Calculated properties

When MoN (P6_3/mmc) is calculated with vdW-DF2, the density of states within about 0.2 eV of the Fermi level is 0.458 states/eV per atom.
When AuCd (P6_3/mmc) (on the lattice of AuSn) is calculated with r2SCAN, the density of states within about 0.2 eV of the Fermi level is 0.260 states/eV per atom and the mean Fermi velocity is 11.44 10⁵ m/s.
When NiCu (P-6m2) is calculated with r2SCAN (remark: doubtful), the density of states within about 0.2 eV of the Fermi level is 0.746 states/eV per atom, the spin polarisation near the Fermi level is -43.54 % and the largest spin moment on one atom is 0.293 μB.
When Sn2CGe (Cm) is calculated with PBEsol, the density of states within about 0.2 eV of the Fermi level is 0.098 states/eV per atom.
We ran rev-vdW-DF2 on Ag2PdAl (P3m1) (at 2.5 GPa) and found that its density of states within about 0.2 eV of the Fermi level is 0.368 states/eV per atom.
We ran PBEsol on Ru3Ni (Immm) (at 4.5 GPa) and found that its density of states within about 0.2 eV of the Fermi level is 1.089 states/eV per atom and its mean Fermi velocity is 3.509 10⁵ m/s.
We ran PBE on FeCo2Pd (P4mm) (+2.4% biaxial strain in the (110) plane) and found that its density of states within about 0.2 eV of the Fermi level is 0.863 states/eV per atom, its mean Fermi velocity is 3.390 10⁵ m/s, its spin polarisation near the Fermi level is -61.85 %, its largest spin moment on one atom is 2.815 μB, its energy relative to the unstrained cell is 7.904 meV/atom and its mean in-plane stress, positive in tension is 4.258 GPa.
When Au3Cu3Sn2 (P-6m2) (-1% biaxial strain in the (0001) plane) is calculated with r2SCAN+SOC, the density of states within about 0.2 eV of the Fermi level is 0.254 states/eV per atom.